First-principles data

* the reactant complex of the gas-phase abstraction WH2Cp2 + CF3 → WHCp2 + CHF3, doublet: PBE0-D3(BJ)//ωB97X-D3(BJ) (remark: not checked against measurements; strong spin-orbit coupling is left out) ΔH_298 with respect to the isolated reactants -26.4 kJ mol⁻¹
* beta-gallia [C2/m, No. 12], Br(O), 1×10²⁰ cm⁻³ defects in the +1 charge state, three-coordinate oxygen site bonded to two octahedral gallium atoms, without scattering by free carriers, axes chosen so that b < c < a: HSE06 (partly with r2SCAN force constants) + T-matrix and Boltzmann transport (remark: the same calculation in r2SCAN missed its lab check on dopants that give free carriers; the defect's scattering is probably a little low) a-axis phonon thermal conductivity at 300 K 10.5 W m-1 K-1, b-axis lattice thermal conductivity κ_lat at 300 K 15.9 W m-1 K-1, lattice thermal conductivity perpendicular to the ab plane at 300 K 14.2 W m-1 K-1
* 5-coordinated surface site of ScF₃ (100), reaction Sc(acnac)2* + F* + Hacnac(g) → Sc(acnac)3* + HF(g) (acnac = 4-iminopent-2-en-2-olate) at a top Sc atom (originally bonded to 5 F), 1.62 nm² supercell: HSE06-D3(BJ)//r2SCAN+rVV10 (remark: not checked against measurements; a state may be metastable; crowded by its periodic images; includes a rearrangement of the surface) reaction energy of ligand uptake 0.81 eV
* antiferrodistortive strontium titanium oxide, (Na(Sr) + Na(Sr)) complex, charge -1, spin 1/2, about C1 symmetry, nucleus: Ti with 6 O at 1.84 to 2.09 Å, 2.07 Å from the atom with the most spin, mean of 2 alike: r2SCAN on HSE06 geometries (remark: this charge is never the stable one; some of the distortion may be the host's own) ⁴⁷Ti QCC -9.20 MHz, ∫(ρ↑ − ρ↓) dV over the atom's Voronoi cell -0.025 electrons
* Hf₀.₅Zr₀.₅O₂ (polar orthorhombic, No. 29) doped with Ge and Ti on 6.25% and 6.25% of the cation sites respectively, stress-free, one SQS (Hf₁₄Zr₁₄Ge₂Ti₂O₆₄), homogeneous switching, polar layers become spacers and spacers become polar: r2SCAN+rVV10 (remark: this method missed its lab check; another path to the same state is lower; real films switch at far lower fields) E_c,int from the path's maximum slope, forward direction 7.6 MV/cm, homogeneous-switching coercive field from the path's steepest slope, backward 8.2 MV/cm
* Ta_i in amorphous Al₂O₃, ground-state site in each structural model, averaged over models: r²SCAN (remark: not checked against measurements; a learned potential made the glass) charge-state transition level (4+/3+) referenced to the VBM 1.93 eV, charge-state transition level (3+/2+) referenced to the VBM 2.64 eV, charge-state transition level (2+/+) referenced to the VBM 3.38 eV, charge-state transition level (+/0) referenced to the VBM 3.64 eV
* HZO [Pc, No. 7], Si(Hf), total magnetic moment 0 μB for q = 0 and 1 μB for q = -1, metastable configuration at q = 0: HISS (remark: such values missed their lab check) relaxation energy in charge state 0, from the equilibrium geometry of charge state -1 2.32 eV
* reaction of the NH₂O⁻ anion with SiH(GeH₃)₂–GeH₃ (model compound for SiGe) that cleaves the Si–Ge linkage in water, with 3 extra explicit water molecules and 1 M etchant, via an associative route: ωB97M-V/SMD//B3LYP-D4 (remark: this method missed its lab check) electronic energy of the entrance-channel complex relative to the separated-reactant asymptote -30.4 kJ mol⁻¹, electronic energy of intermediate 1 (adduct) referenced to the infinitely separated reactants -53.2 kJ mol⁻¹, electronic energy ΔE of intermediate 2 (after bond scission, with a new group bound to the centre) referenced to the free reactants -39.8 kJ mol⁻¹, third-step (H transfer) transition-state electronic energy relative to the reactants at infinite separation 19.1 kJ mol⁻¹, E_elec(PC) rel. to isolated reactants -102.7 kJ mol⁻¹